DFT results

[r2SCAN+U+rVV10] V3O7 [P1]: E_f = -2.21 eV atom⁻¹; vs experiment: V3O7 (C2/c): formation enthalpy = -2327.9 kJ/mol (298 K)
[r2SCAN+rVV10] La3SiSb [Cmmm]: E_f = -0.98 eV atom⁻¹
[r2SCAN+rVV10] C15H13Cl2CoN5S [P-1]: E_f = -0.01 eV atom⁻¹
[r²SCAN] La2AgZn5 [Cmcm]: E_f = -0.34 eV atom⁻¹
[r2SCAN+rVV10] K2MgSnCl6 [P2_1/c]: E_f = -1.95 eV atom⁻¹
[r²SCAN] BaCe2MnN4 [Cmcm]: E_f = -1.29 eV atom⁻¹
[r²SCAN] Au4InSn2Bi [I4/mmm]: E_f = -0.09 eV atom⁻¹
[r2SCAN+rVV10] LiAg5Br8 [I-4]: E_f = -0.56 eV atom⁻¹
[r²SCAN] La2Pd5Sn2 [P4/mmm]: E_f = -0.78 eV atom⁻¹
[r2SCAN+U] yttrium iron borate (YFe3(BO3)4) [P3_121]: E_f = -2.50 eV atom⁻¹
[r²SCAN] Li3Nb6O11 [P-3m1]: E_f = -2.51 eV atom⁻¹
[r²SCAN] Sr2Pt6SbAs [Pmmn]: E_f = -0.77 eV atom⁻¹